Formula & Symmetry & System & Theory & γ_surf [J m⁻²] & experiment \\
\hline
RuNiAl2(110) slab & P4/mmm, #123 & thickness t = 4.2 Å & GGA-PBE & 2.03 & - \\
t-HfO2(100) slab & - & thickness t = 12.4 Å & SevenNet-l3i5+D3(BJ) (machine-learned potential) & 1.67 & - \\
K(001) slab & Im-3m, #229 & thickness t = 13.0 Å & GGA-PBEsol & 0.13 & K (bcc, Im-3m): mean surface energy = 0.149 J/m² \\
D022 TiAl3(100) slab & - & thickness t = 5.8 Å & MACE-MPA-0 (machine-learned potential) & 1.74 & - \\
Ga2InAsSb2(11-20) slab & P3m1, #156 & thickness t = 6.5 Å & PET-MAD-S 1.6 (machine-learned potential) & 0.50 & - \\
Ru2Al3 & I4/mmm & (001) surface, 7.1 Å film & GGA-PBEsol & 1.51 & - \\
Ti2NbN3(001) slab & I4/mmm, #139 & thickness t = 12.8 Å & PET-OMat-S (machine-learned potential) & 1.16 & - \\
Sc2O3 & R-3c & (10-11) surface, 8.8 Å film & GGA-PBEsol & 1.83 & - \\